crystal  symmetry  system  theory  result  experiment
CdZn15Ge16P32  I-4  -  r2SCAN  E_f -0.28 eV atom⁻¹  -
silicon(IV) oxide  Ibam, #72  (110) facet  r2SCAN  surface energy 1.61 J/m2  SiO2 (amorphous): mean surface energy = 0.259 J/m² (296 K, surface in air, HF solution calorimetry)